{"formula": "BaPbSe2", "sg": "P21/c", "case": "(010) surface", "xc": "r2SCAN", "surface energy [J/m²]": 0.22}